Computed values

At the evGW0@r2SCAN level, CuAg3Hg2Si2S8 (P1) shows a calculated minimum direct energy gap of 1.339 eV.
According to r2SCAN, MgLaPtIn3 (Pmma) has a V/N of 23.2 Å³/atom.
According to PBEsol, AuAg2Se2 (C2/m) (lattice fixed to that of AuAg2S2) has an average nearest-neighbor distance of 2.535 Å and a Se-site bond length averaged over the 4 nearest neighbours of 2.569 Å.
According to PBEsol, InAlO3 (R3c) (biaxially strained by -1.5% in the (0001) plane) has a V/N of 10.0 Å³/atom.